Simulation summary

crystal	space group	system	functional	remark	result
AgAuPdSn(100)	Pmn21, no. 31	7.0 Å thick	AM05	-	DOS within ~0.2 eV of E_F 0.490 states/eV per atom
TiGeSi	Fdd2, no. 43	-	r²SCAN	-	DOS within ~0.2 eV of E_F 0.335 states/eV per atom
Ti2GaSeS2(100)	C2, no. 5	14.1 Å thick	PBE	-	DOS within ~0.2 eV of E_F 0.541 states/eV per atom
AgPdMn2As2(001)	P-4m2, no. 115	19.5 Å thick	PBE	not the ground state	DOS within ~0.2 eV of E_F 0.423 states/eV per atom; near-E_F spin polarization -3.38 %; largest local magnetic moment (spin contribution) 4.447 Bohr magnetons